Calculated properties

* Sn3CuAg2 [R-3c, rhombohedral]: r²SCAN-L (remark: doubtful: it includes the strain energy of another functional's geometry) E_form 0.11 eV/atom
* In2HfSe3 [P21/m, monoclinic]: rVV10 E_form -0.81 eV/atom
* FrAsSe3 [P21]: rMS-RPBEl (remark: doubtful: it includes the strain energy of another functional's geometry) E_form -0.48 eV/atom
* Ba6IrO2 [C2/m, monoclinic]: DFT (r2SCAN) E_form -1.26 eV/atom
* Fe3B2 [P4/mbm, tetragonal]: DFT-PBEsol E_form -0.36 eV/atom
* CuZnBi [Cmcm], sheet, 1 layer: rVV10 E_form 0.10 eV/atom
* WMo3Ru4 [P-6m2, hexagonal]: PET-OMAD-S (machine-learned potential) E_form 0.07 eV/atom
* Ca5Pd4Ag [P4/mmm, tetragonal]: optB88-vdW (remark: doubtful: it includes the strain energy of another functional's geometry) E_form -0.66 eV/atom
* NaBaBO3 [C2/m, monoclinic]: SevenNet-l3i5 (machine-learned potential) E_form -2.52 eV/atom
* AlB3N4 [R3m, rhombohedral]: BEEF-vdW (remark: doubtful: it includes the strain energy of another functional's geometry) E_form -0.92 eV/atom
* Cs2AgAuBr3Cl3 [Fmm2, orthorhombic]: optB88-vdW E_form -1.46 eV/atom
* Cs6RbKAu4P4 [Cm, monoclinic]: hybrid DFT (HSE06) E_form -0.48 eV/atom
* RuAgO4 [P-1, triclinic]: DFT (r2SCAN) E_form -0.61 eV/atom
* Pb4Sn2S2Te3Se [Cm, monoclinic]: DFT (r2SCAN) (remark: doubtful: it includes the strain energy of another functional's geometry) E_form -0.47 eV/atom
* ScIn3S6 [P21/m]: DFT (r2SCAN) E_form -1.07 eV/atom
* YbFe4Ge2 [P42/mnm]: PET-OMat-S (machine-learned potential) E_form -0.31 eV/atom
* MoGaO4 [I41md, tetragonal]: DFT-PBEsol E_form -1.89 eV/atom
* Zr2Nb2CN [P4mm, tetragonal]: MS-B86bl (remark: doubtful: it includes the strain energy of another functional's geometry) E_form -0.60 eV/atom
* YNiAu [P21/c]: r²SCAN+rVV10 E_form -0.62 eV/atom
* Ta3WMo2 [P4/mmm, tetragonal]: rev-vdW-DF2 (remark: doubtful: it includes the strain energy of another functional's geometry) E_form -0.16 eV/atom
* Sb2S3 [P21/m, monoclinic]: r²SCAN+D3(BJ) E_form -0.33 eV/atom; vs experiment: Sb2S3 (amorphous): formation enthalpy = -35.2 kcal/mol (298 K, orange form)
* Hf2TiCrN4 [I-4m2, tetragonal]: hybrid DFT (HSE06) (remark: doubtful: it includes the strain energy of another functional's geometry) E_form -1.48 eV/atom
* PbB2O3F2 [P31m, trigonal], atomically thin sheet, 1 monolayer: DFT-PBEsol (remark: doubtful: it includes the strain energy of another functional's geometry) E_form -2.28 eV/atom
* BaIrIn2 [Cmcm]: MACE-MPA-0 (machine-learned potential) E_form -0.38 eV/atom
* Sr2LuNbO6 double perovskite: DFT (r2SCAN) E_form -3.41 eV/atom
* Nb2VAu2 [I4/mmm, tetragonal]: PET-OMAD-S (machine-learned potential) E_form -0.16 eV/atom
* Ti4V2C3N3 [P3m1, trigonal]: TM (remark: doubtful: it includes the strain energy of another functional's geometry) E_form -1.25 eV/atom
* AgSbS2 [P2/c, monoclinic]: SCAN (remark: doubtful: it includes the strain energy of another functional's geometry) E_form -0.20 eV/atom; vs experiment: AgSbS2 (phase not stated): formation enthalpy = -103 kJ/mol (298 K, EMF)
* RuCo2Cu [R3m, rhombohedral]: DFT-PBEsol E_form 0.19 eV/atom
* SrCaGe2N2 [P21/m]: PET-OMat-S (machine-learned potential) E_form -0.65 eV/atom
* YRuO4 [P21/c, monoclinic]: DFT (r2SCAN) E_form -2.23 eV/atom
* Ba3Sr2SnS6 [C2, monoclinic]: hybrid DFT (HSE06) E_form -1.95 eV/atom